With SevenNet-0 (machine-learned potential), we obtain for rhombohedral Sc4InN5 [#166] (under biaxial strain of -1.6% in the (0001) plane) an E_strained − E_unstrained of 6.873 meV/atom and a half-trace of the in-plane stress tensor (compression negative) of -5.900 GPa.

Calculations on orthorhombic TaTi2Al6 [#21] with r2SCAN yield a volume per atom of 16.6 A^3/atom.

Calculations on hexagonal ReTe2 (rhenium ditelluride) [#194] with LDA yield a D(E) averaged from about 0.2 eV below to about 0.2 eV above EF of 0.912 states/eV per atom.

Calculations on rhombohedral WTiCSi [#160] with r2SCAN yield a ΔEf of -0.36 eV/atom.